First-principles data

MgPd2PtN3F3 (Pm, no. 6) was studied in PBE, where its mean Pt NN distance equals 1.954 Å and its mean Pd NN distance equals 1.889 Å.